{"formula": "InGaZnO4", "sg": "No. 10", "case": "mercury incorporated on the gallium sublattice (HgGa), ordered-cation model, N↑ − N↓ equivalent to 0 μB at q = +1 and 1 μB at q = 0", "xc": "DD-r²SCAN", "remark": "a lower electronic state was found; such values missed their lab check", "lattice relaxation energy in charge state +1, starting from the relaxed structure of charge state 0 [eV]": 0.75, "Huang–Rhys factor on the q = +1 potential energy surface, starting from the q = 0 structure": 16, "effective vibrational quantum ħΩ at charge +1 along the generalized coordinate Q between charge states +1 and 0 [meV]": 41, "lattice relaxation energy in charge state 0, starting from the relaxed structure of charge state +1 [eV]": 0.88, "Huang–Rhys factor on the q = 0 potential energy surface, starting from the q = +1 structure": 19, "effective vibrational quantum ħΩ at charge 0 along the generalized coordinate Q between charge states +1 and 0 [meV]": 40}